- cation–anion codoped Pca2₁ ZrO2 (Gd on 6.25% of cation sites, F on 3.12% of anion sites), stress-free, one quasi-random Zr30Gd2O62F2 cell, single domain, axis 1 the long one and 3 along the polarization as counted from fluorite: DFT-LDA (remark: not checked against measurements) piezoelectric constant d33 -3.4 pm/V, piezoelectric constant d31 -0.6 pm/V, piezoelectric constant d32 -2.6 pm/V, piezoelectric constant d15 -1.7 pm/V, piezoelectric constant d24 9.9 pm/V, piezoelectric constant d33,f of a clamped film (along c) -4.55 pm/V